Simulation summary

formula; symmetry; case; functional; remark; result
ScIn3Te6; R3, #146; -; r²SCAN; -; electronic contribution to the dielectric constant from r2SCAN 15.90
Ag20Au15Sn; Pmm2; -; r²SCAN; -; total magnetic moment per atom 0.00 μ_B/atom
CaZn2As2; P-3m1; -; G0W0 from r²SCAN; -; calculated G0W0 band gap 1.44 eV
Cu7Sb; P2_1/m, #11; -; r²SCAN; -; mean E_vac for a set of vacancies -0.25 eV
VRu15B24; P3m1, #156; -; r²SCAN; -; B_0 310 GPa
PaHfTc2; Fm-3m, #225; -; r²SCAN+rVV10; -; B_0 181 GPa
CuIn2PSe2; I-4m2, #119; -; r²SCANh; -; total magnetic moment per atom 0.00 μ_B/atom
FeNb4V3Se20; Pm, #6; -; r²SCAN+rVV10; the magnetic order is undecided; "max. atomic moment 3.28 Bohr magnetons; saturation magnetic polarisation J_s 0.11 T; absolute spin polarisation at the Fermi level 42 %; energy change from FM to the most stable non-FM ordering -67 meV per magnetic atom"
Ag2CdGeTe2S2; C2, #5; -; r²SCAN+rVV10; -; heat of formation -0.28 eV per atom
KBiO2; C2/c; (11-1) surface; r²SCAN; -; surface energy per unit area 0.30 J/m2
Y2Pd4Zn3; Cmce; (130) surface; r²SCAN; -; surface energy per unit area 1.36 J/m2
GaO (gallium monoxide); Pbca, #61; -; r²SCAN; -; heat of formation -1.77 eV per atom
Cd2ZnTe3; Cc, #9; -; G0W0 with spin-orbit coupling; -; calculated bandgap energy 1.72 eV
K2ZrGe2O7; C2/c, #15; -; HSE; -; calculated E_g^dir 5.97 eV
KTlSrNb6Cl18; R3; -; HSE; -; V/N 25.2 Å^3/atom
ThMn2Co3 (11-20) surface; P6/mmm, #191; -; r²SCAN; -; surface energy per unit area 1.79 J/m2
LiNbO2 (lithium niobite); P6_3/mmc, #194; -; evGW0; -; calculated bandgap energy 2.54 eV
CuNiS2; R3m, #160; -; GGA-PBEsol; -; B_0 122 GPa
SrCdSi2P4; I-4; -; r²SCAN; -; "shear elastic modulus 23 GPa; E-modulus 61 GPa"
Cd2ZnSe3 (010) surface; Imm2, #44; -; r²SCAN+rVV10; -; "electron affinity (semilocal DFT) 4.62 eV; depth of the valence band maximum below the vacuum level in semilocal DFT 5.87 eV"
GdIn (110) surface; P4/mmm, #123; -; r²SCAN; -; r2SCAN-calculated energy of nondissociative adsorption of H2O -0.87 eV
CaGeBr4; R-3m, #166; -; HSE06+D3; -; "calculated E_g^dir 3.29 eV; calculated energy gap including spin-orbit interaction 2.94 eV; volumetric mass density 4.02 g/cm³; formation energy ΔE_cp relative to the most competing phases 15 meV/atom"
Th3Ru; Cmcm, #63; -; r²SCAN; -; heat of formation -0.33 eV per atom
Ba3OsN3; P63/m; -; r²SCAN+rVV10; -; volumetric mass density 6.68 g/cm³